4H-silicon carbide, Al_C defect, at a hexagonal (h) C lattice site, total spin moment 1 μB in the 0 charge state and 0 μB in the -1 charge state, a metastable rather than ground state in the -1 charge state / DFT (r2SCAN) (remark: the same atoms are lower as another defect; from an extrapolated curve; such barriers missed their lab check, and real ones can be far lower) / classical capture barrier from the configuration-coordinate curves (hole capture at charge -1) 1.25 eV
IGZO (InGaZnO₄) (P2/m, monoclinic), V_In–Mg_Zn center, cation-ordered structure, In site coordinated by 6 O, average distance 2.19 Å, total magnetic moment 1 μB for q = 0 and 2 μB for q = -1, metastable configuration for q = 0 / DD-r2SCAN (remark: the same atoms are lower as another defect; may be a broken-symmetry spin state; the pair isn't bound at some charges; from an extrapolated curve; such barriers missed their lab check, and real ones can be far lower) / classical capture barrier from the configuration-coordinate curves (electron capture at charge 0) 1.03 eV / Marcus capture barrier (electron capture at charge 0) 1.63 eV / classical capture barrier from the configuration-coordinate curves (hole capture at charge -1) 0.00 eV / Marcus capture barrier (hole capture at charge -1) 0.01 eV
anatase (titanium dioxide), vanadium dopant on a Ti site, spin state with total moment 1 μB for defect charge 0 and 2 μB for defect charge -1 / HISS (remark: the carrier changes its orbital on the way; the host also self-traps holes; from an extrapolated curve; such barriers missed their lab check, and real ones can be far lower) / classical capture barrier from the configuration-coordinate curves (hole capture at charge -1) 1.05 eV
β-gallium oxide (C2/m, monoclinic), Re_Ga defect, 6-fold O-coordinated Ga site, mean distance 2.00 Å, total magnetic moment 0 μB for q = +4 and 1 μB for q = +3, metastable configuration for q = +4 / DFT (r2SCAN) (remark: one charge would lose its carrier to a band; from an extrapolated curve; such barriers missed their lab check, and real ones can be far lower) / classical capture barrier from the configuration-coordinate curves (electron capture at charge +4) 1.37 eV
β-Si3N4 (P63/m), C on N's site next to a vacancy of N, on the N site with 3 Si neighbours at a mean 1.73 Å and the N site with 3 Si neighbours at a mean 1.74 Å, net spin 0 μB at charge +2 and 1 μB at charge +1, in a metastable form at charge +1 / DFT (r2SCAN) (remark: one charge is never the lowest (negative U); from an extrapolated curve; such barriers missed their lab check, and real ones can be far lower) / classical capture barrier from the configuration-coordinate curves (electron capture at charge +2) 0.73 eV
wurtzite AlN (P63mc), Os on Al's site, net spin 1 μB at charge +2 and 0 μB at charge +1 / HISS (remark: from an extrapolated curve; such barriers missed their lab check, and real ones can be far lower) / classical capture barrier from the configuration-coordinate curves (hole capture at charge +1) 0.36 eV
ordered Hf₀.₅Zr₀.₅O₂ (Pc, monoclinic), S_O defect, 2Hf+1Zr-coordinated O site (mean 2.11 Å), net spin polarization 1 μB in the +3 charge state and 0 μB in the +2 charge state, +3 state taken in its metastable configuration / HISS (remark: one charge is never the lowest (negative U); from an extrapolated curve; such barriers missed their lab check, and real ones can be far lower) / classical capture barrier from the configuration-coordinate curves (electron capture at charge +3) 2.31 eV